DFT results

According to r²SCAN, Mg1 Ni2 Sc6 (space group Immm) has a unscreened plasma energy of free electrons of 1.50 eV, a least unscreened plasma energy over polarisations of 1.34 eV, a lowest plasmon of 12.76 eV, a plasmonic quality −ε1/ε2 at 633 nm of 0.21, a sunlight absorbed by an opaque piece of 42 % and a daylight through a 10 nm film of 30 %. At the r2SCAN+rVV10 level, Cs2Cu2AuBr6 (space group C2/m) shows a unscreened plasma energy of free electrons of 1.61 eV, a least unscreened plasma energy over polarisations of 0.08 eV, a lowest plasmon of 19.04 eV, an interband onset of 0.55 eV, a sunlight absorbed by an opaque piece of 83 % and a daylight through a 10 nm film of 82 %. At the r²SCAN level, Pt3 Zr1 (space group P63/mmc) shows a unscreened plasma energy of free electrons of 2.39 eV, a least unscreened plasma energy over polarisations of 2.18 eV, a lowest plasmon of 12.96 eV, a sunlight absorbed by an opaque piece of 44 %, a daylight through a 10 nm film of 16 % and a width of hyperbolic range of 0.00 eV. According to r²SCAN, La1 Rh3 (space group R-3m) has a unscreened plasma energy of free electrons of 3.64 eV, a least unscreened plasma energy over polarisations of 3.15 eV, a lowest plasmon of 10.43 eV, a plasmonic quality −ε1/ε2 at 633 nm of 0.34, a sunlight absorbed by an opaque piece of 35 % and a daylight through a 10 nm film of 18 %. According to r2SCAN+rVV10, Ir1 Pt1 Te4 (space group P2/m) has a unscreened plasma energy of free electrons of 4.15 eV, a least unscreened plasma energy over polarisations of 3.34 eV, a lowest plasmon of 19.34 eV, a sunlight absorbed by an opaque piece of 45 %, a daylight through a 10 nm film of 21 % and a width of hyperbolic range of 0.00 eV. According to r²SCAN, Nb1 Pt8 Zn2 (space group C2/m) has a unscreened plasma energy of free electrons of 3.08 eV, a least unscreened plasma energy over polarisations of 2.76 eV, a sunlight absorbed by an opaque piece of 37 %, a daylight through a 10 nm film of 13 %, a width of hyperbolic range of 0.00 eV and a mean interband ε2 from 800 to 2500 nm of 52. At the r²SCAN level, Ge2 Pt3 Si2 (space group C2/m) shows a unscreened plasma energy of free electrons of 4.81 eV, a least unscreened plasma energy over polarisations of 3.56 eV, a lowest plasmon of 20.11 eV, a sunlight absorbed by an opaque piece of 43 %, a daylight through a 10 nm film of 23 % and a width of hyperbolic range of 0.00 eV. According to r²SCAN, Ta3Mo (space group Cmmm) has a unscreened plasma energy of free electrons of 7.10 eV, a least unscreened plasma energy over polarisations of 6.45 eV, a lowest plasmon of 22.83 eV, a plasmonic quality −ε1/ε2 at 633 nm of 0.13, a sunlight absorbed by an opaque piece of 35 % and a daylight through a 10 nm film of 27 %. According to r²SCAN, Nb5Mo (space group Cmmm) has a unscreened plasma energy of free electrons of 7.34 eV, a least unscreened plasma energy over polarisations of 6.92 eV, a lowest plasmon of 10.83 eV, a plasmonic quality −ε1/ε2 at 633 nm of 0.12, a sunlight absorbed by an opaque piece of 31 % and a daylight through a 10 nm film of 18 %. According to r²SCAN, Au1 Hf1 In1 Pd1 (space group F-43m) has a unscreened plasma energy of free electrons of 5.25 eV, a lowest plasmon of 12.68 eV, a plasmonic quality −ε1/ε2 at 633 nm of 0.16, a sunlight absorbed by an opaque piece of 45 %, a daylight through a 10 nm film of 35 % and a mean interband ε2 from 800 to 2500 nm of 24. According to r²SCAN, Ca1 Hg1 Pb1 (space group P63/mmc) has a unscreened plasma energy of free electrons of 4.01 eV, a least unscreened plasma energy over polarisations of 3.30 eV, a lowest plasmon of 10.50 eV, a plasmonic quality −ε1/ε2 at 633 nm of 0.33, a sunlight absorbed by an opaque piece of 35 % and a daylight through a 10 nm film of 21 %. According to r²SCAN, ScPtGa5 (space group P4/mmm) has a unscreened plasma energy of free electrons of 5.96 eV, a least unscreened plasma energy over polarisations of 4.12 eV, a lowest plasmon of 14.77 eV, a sunlight absorbed by an opaque piece of 36 %, a daylight through a 10 nm film of 17 % and a width of hyperbolic range of 0.00 eV. At the r²SCAN level, Ge6 Pt1 Yb2 (space group Amm2) shows a unscreened plasma energy of free electrons of 3.70 eV, a least unscreened plasma energy over polarisations of 2.07 eV, a lowest plasmon of 15.56 eV, a plasmonic quality −ε1/ε2 at 633 nm of 0.26, a sunlight absorbed by an opaque piece of 38 % and a daylight through a 10 nm film of 28 %. At the r²SCAN level, Al3 Cu4 La2 Mg1 (space group P-4m2) shows a unscreened plasma energy of free electrons of 3.93 eV, a least unscreened plasma energy over polarisations of 3.23 eV, a lowest plasmon of 12.72 eV, a plasmonic quality −ε1/ε2 at 633 nm of 0.46, a sunlight absorbed by an opaque piece of 36 % and a daylight through a 10 nm film of 32 %. At the r²SCAN level, Ag2 Al1 La1 (space group Pnma) shows a unscreened plasma energy of free electrons of 2.32 eV, a least unscreened plasma energy over polarisations of 2.26 eV, a lowest plasmon of 11.25 eV, a plasmonic quality −ε1/ε2 at 633 nm of 0.26, a sunlight absorbed by an opaque piece of 40 % and a daylight through a 10 nm film of 25 %. According to r²SCAN, Ga1 Rh1 Ru1 Y2 (space group Imm2) has a unscreened plasma energy of free electrons of 3.90 eV, a least unscreened plasma energy over polarisations of 3.10 eV, a lowest plasmon of 13.00 eV, a sunlight absorbed by an opaque piece of 44 %, a daylight through a 10 nm film of 29 % and a width of hyperbolic range of 0.00 eV.